Task: estimate the r2SCAN meta-GGA result for germanium on the zirconium site neighboring gallium on the zirconium site (Ge_Zr–Ga_Zr) in monoclinic zirconium(IV) oxide (charge state -3).
Answer: Bader charge of Zr (one atom 3.1 Å from the defect's centre) 2.66 e, Bader charge of O (mean over 2 atoms 3.1 Å from the defect's centre) -1.31 e, Bader charge of O (one atom 3.3 Å from the defect's centre) -1.33 e, Bader charge of O (one atom 3.4 Å from the defect's centre) -1.31 e, Bader charge of O (one atom 3.8 Å from the defect's centre) -1.30 e and Bader charge of O (mean over 2 atoms 3.9 Å from the defect's centre) -1.33 e